Computed values

[HSE06] CaN4NiTa2 (space group Cmcm): calculated bandgap = 0.0 eV